{"compound": "Ca3Co2Pt2P4", "space_group": "P-3m1", "method": "GGA-PBE", "E_form [eV/atom]": -0.93}